Calculated properties

| crystal | space group | system | theory | result |
|---|---|---|---|---|
| 1T-palladium diselenide | - | - | LDA | lowest optical phonon at the zone centre (negative if imaginary) 117.8 cm⁻¹ |
| ordered Cd₀.₁₂₅Hg₀.₁₂₅Zn₀.₇₅S | P3m1 | - | r²SCAN | lowest optical phonon at the zone centre (negative if imaginary) 18.95 cm⁻¹; lattice thermal conductivity across the c axis at 300 K 4.586 W/(m K) |
| InGa₆P₇ | R3m | +2% biaxial strain in the (0001) plane, other dimensions held | GGA-PBEsol | lowest optical phonon at the zone centre (negative if imaginary) 40.41 cm⁻¹ |
| Co₂AlSi | P4/mmm | - | SevenNet-0 (machine-learned potential) | lowest optical phonon at the zone centre (negative if imaginary) 127.9 cm⁻¹ |